1. InN<sub>5</sub>Sc<sub>3</sub>Y (Cm, monoclinic), neutral point defect v<sub>N</sub> (next to 2 In and 4 Sc), 30 atoms per supercell: DFT (PBEsol) mean outward shift of the defect site's first shell of neighbours 0.057 Å, largest shift of a host atom 0.157 Å
2. N<sub>4</sub>Sc<sub>3</sub>Ti (Pm-3m, cubic), neutral point defect Sc<sub>Ti</sub>, 32 atoms per supercell: DFT (PBE) mean outward shift of the defect site's first shell of neighbours 0.062 Å, largest shift of a host atom 0.062 Å
3. LiMg14Zr (Amm2), neutral Mg vacancy (site 2 of 7), 32-atom cell: r2SCAN meta-GGA mean outward shift of the defect site's first shell of neighbours -0.024 Å, largest shift of a host atom 0.064 Å
4. MgCd2Zn3O6 (P3m1), neutral Mg-on-Zn antisite (site 2 of 3), 36-atom cell: DFT (PBE) mean outward shift of the defect site's first shell of neighbours -0.013 Å, largest shift of a host atom 0.014 Å